Measurements on Mg2GeO4 (spinel, Fd-3m) find an optical gap of 5.1 eV (film, spectroscopic ellipsometry). LDA gives Pb substituting for Ge in Mg2GeO4 (space group Fd-3m) (1 in 8) a calculated largest spacing between adjacent energy levels near the Fermi level of 2.274 eV and a calculated gap between the highest occupied and lowest unoccupied levels of 2.274 eV.

PET-MAD-S 1.6 (machine-learned potential) predicts that ZrGa2Al3 (space group C2/c, #15) has a heat of formation of -0.32 eV/atom.